Computed values

Calculations on tetragonal Rb2ZnPdF6 in I4/m with r²SCAN+rVV10 yield a Fröhlich coupling α of the electrons of 8.19, a Fröhlich coupling α of the holes of 6.82, a static permittivity behind the polarons of 6.6 and a mean energy of the longitudinal polar phonons of 36 meV. With r2SCAN meta-GGA, we obtain for Be2ZnP2 in P-3m1 a volume of 14 Å³ per atom. Calculations on triclinic Si2H5Cl2 in P1 with r²SCAN+D4 yield a volume of 19 Å³ per atom. With r2SCAN meta-GGA, we obtain for hexagonal ScZnAl in P-62m a formation energy of -0.4 eV per atom. Calculations on tetragonal AgSrSF in P4/nmm with r2SCAN meta-GGA yield a bulk modulus of 65 GPa. Calculations on tetragonal NdMnSiH in P4/nmm with r2SCAN meta-GGA yield a density of 5.84 g/cm³, an energy above competing phases of -25 meV/atom and a states at Fermi level of 0.03 per eV per atom. Calculations on monoclinic LiFeF4 in P21/c (element: Li) with r²SCAN+U yield a mean binding energy of the Li of 6.51 eV per atom, a mean voltage for removing all the Li of 6.51 V, a swelling with the Li, against the emptied crystal of 4.4 %, an energy above rivals with all the Li removed of 29 meV per atom and a specific energy as a cathode for Li of 1257 Wh/kg. Calculations on PtBrCl in P21/c with HSE06+D3 yield a volume of 24 Å³ per atom.